First-principles data

Within HSE06 hybrid DFT, the (010) surface of LaCo2Ga5 in Immm (6.8 Å film) is found to have a calculated band gap of 0.0 eV.